First-principles data

DFT (r2SCAN) run on Al₇Mn₂Ni₂ in C2/m, #12 (remark: doubtful: the cells may be in different spin or electronic states, so their differences needn't come from the stated change) finished: average nearest-neighbor distance at the 8-coordinate Ni site = 2.476 Å